Compound & System & Theory & Electron effective mass m* [m₀] \\
\hline
Sb$_2$O$_2$ClBr & nanosheet, +1.2% uniaxial strain in its plane, at right angles to a shortest lattice vector & DFT (LDA) & 0.25 \\